DFT-r2SCAN predicts that the (110) facet of Ta<sub>5</sub>W<sub>4</sub> [I4/mmm] (6.8 Å thick film) has a mean distance to the nearest neighbour of 2.741 Å, a distance between the film's outermost nuclei of 4.497 Å and a shortest distance between two atoms of 2.734 Å.
DFT-r2SCAN gives the (010) facet of Hf<sub>3</sub>Rh<sub>2</sub>PdGaAl<sub>2</sub> [Amm2] (6.2 Å thick film) a mean distance to the nearest neighbour of 2.634 Å, a distance between the film's outermost nuclei of 4.621 Å and a shortest distance between two atoms of 2.590 Å.
DFT-r2SCAN gives the (100) surface of SrTiIr [P4/nmm] (6.4 Å film) a mean distance to the nearest neighbour of 2.715 Å, a distance between the film's outermost nuclei of 4.183 Å and a shortest distance between two atoms of 2.372 Å.
DFT-PBEsol gives the (11-20) facet of SnSi<sub>8</sub>C [R3m] (7.5 Å thick film) a mean distance to the nearest neighbour of 2.209 Å, a distance between the film's outermost nuclei of 7.350 Å and a shortest distance between two atoms of 1.806 Å.
DFT-r2SCAN gives the (100) facet of Y<sub>3</sub>IrO [Cmcm] (5.5 Å thick film) a mean distance to the nearest neighbour of 2.473 Å, a distance between the film's outermost nuclei of 3.763 Å and a shortest distance between two atoms of 2.279 Å.
DFT-HSE06 predicts that the (11-20) facet of TlCdSbBr<sub>6</sub> [P312] (14.3 Å thick film) has a mean distance to the nearest neighbour of 2.689 Å, a distance between the film's outermost nuclei of 13.73 Å and a shortest distance between two atoms of 2.544 Å.
DFT-r2SCAN gives the (110) surface of SrZrPd2 [P4/mmm] (4.8 Å film) a mean distance to the nearest neighbour of 2.751 Å, a distance between the film's outermost nuclei of 3.002 Å and a shortest distance between two atoms of 2.564 Å.
DFT-HSE06 gives the (0001) facet of Fr<sub>2</sub>RbSb [P6<sub>3</sub>/mmc] (12.0 Å thick film) a mean distance to the nearest neighbour of 3.933 Å, a distance between the film's outermost nuclei of 10.32 Å and a shortest distance between two atoms of 3.745 Å.
DFT-r2SCAN gives the (0001) surface of Pt2Au [P-3m1] (13.9 Å film) a mean distance to the nearest neighbour of 2.802 Å, a distance between the film's outermost nuclei of 11.77 Å and a shortest distance between two atoms of 2.799 Å.
DFT-PBEsol predicts that a film with its surfaces parallel to the (100) planes of Ca<sub>2</sub>Pd<sub>2</sub>Bi (thickness ≈ 8 Å, indices referred to the ordered cell, Ba substituted for the outermost Ca) has a mean distance to the nearest neighbour of 2.862 Å, a height between the outermost atoms of 7.018 Å and a distance from a replaced site to the nearest atom of the rest of the film of 3.098 Å.
DFT-r2SCAN gives the (010) facet of K<sub>2</sub>Cd<sub>3</sub>SnP<sub>4</sub> [Cm] (4.3 Å thick film) a mean distance to the nearest neighbour of 2.595 Å, a distance between the film's outermost nuclei of 5.300 Å and a shortest distance between two atoms of 2.398 Å.
DFT-r2SCAN predicts that the (110) surface of TaW2Mo4 [I4mm] (6.7 Å film) has a mean distance to the nearest neighbour of 2.662 Å, a distance between the film's outermost nuclei of 4.532 Å and a shortest distance between two atoms of 2.629 Å.
DFT-r2SCAN predicts that the (110) surface of W4Rh5Zn [P4/mmm] (7.8 Å film) has a mean distance to the nearest neighbour of 2.610 Å, a distance between the film's outermost nuclei of 6.323 Å and a shortest distance between two atoms of 2.554 Å.
DFT-PBEsol predicts that a film with its surfaces parallel to the (10-10) planes of Nb<sub>2</sub>Co<sub>3</sub>Sn (thickness ≈ 9 Å, indices referred to the ordered cell, Pt substituted for the outermost Co) has a mean distance to the nearest neighbour of 2.404 Å, a height between the outermost atoms of 7.817 Å and a distance from a replaced site to the nearest atom of the rest of the film of 2.596 Å.
DFT-PBEsol predicts that the (100) face of tetragonal NdRh2B2C [I4/mmm, no. 139] (5.7 Å film) has a mean distance to the nearest neighbour of 1.887 Å, a distance between the film's outermost nuclei of 3.787 Å and a shortest distance between two atoms of 1.461 Å.
HSE06+D3 gives a free-standing 2D crystal of Ga<sub>2</sub>TeS [P-3m1] (layer count 4) a mean distance to the nearest neighbour of 2.468 Å, a height between the outermost atoms of 29.79 Å and a mean spacing of the layers of 8.412 Å.